Simulation summary

| compound | symmetry | system | theory | remark | result |
|---|---|---|---|---|---|
| SbSeO | No. 139 | - | PBEsol | without LO-TO splitting | top optical phonon 375 cm-1 |
| Th3P4-type Zr3N4 | - | +1% biaxial strain in the (110) plane, other dimensions held | PBEsol | without LO-TO splitting | top optical phonon 642 cm-1 |
| Al4P2AsSb | No. 121 | - | r2SCAN | - | hole mass (harmonic mean over directions) 0.294 m_e |
| cubic antiperovskite Ca3SnO | - | -1.5% uniaxial strain along [111] | PBEsol | - | energy relative to the unstrained cell 2.035 meV/atom; uniaxial stress, positive in tension -1.910 GPa |
| Mn8N | No. 225 | - | optB86b-vdW | doubtful: the result may owe much to the strain of another method's geometry | net moment 2.72 μB/atom |
| LaS2 | No. 12 | - | PBEsol | without LO-TO splitting | top optical phonon 412 cm-1 |
| Ba3NiO4 | R-3c | - | PBEsol | - | calculated band gap 0.59 eV |
| YScO3 | Imma | - | LDA | - | volume 11.9 Å³/atom |
| Rb2TlI3 | No. 71 | +1.5% biaxial strain in the (001) plane | HSE06 | - | calculated band gap 4.19 eV |
| EuZnSi | P63/mmc | - | PBEsol+SOC | - | net moment 2.31 μB/atom |
| SrMn2Bi2 | No. 139 | at 0.5 GPa | LDA | - | largest spin moment on one atom 3.611 μB |
| Zr2Al | Amm2 | - | HSE06 | - | volume 21.1 Å³/atom |